Simulation summary

At the r2SCAN meta-GGA level, rhombohedral intermetallic Zr2PtAl3 in R-3m, No. 166 shows a mean atoms-in-molecules (AIM) basin volume for Zr of 16.1 Å^3, a mean atoms-in-molecules (AIM) basin volume for Pt of 31.0 Å^3 and a mean atoms-in-molecules (AIM) basin volume for Al of 13.4 Å^3.

At the r2SCAN meta-GGA level, tetragonal rubidium sodium technetium oxide (RbNaTcO4) in I-4, No. 82 shows a mean atomic volume of 23.5 Å3/atom.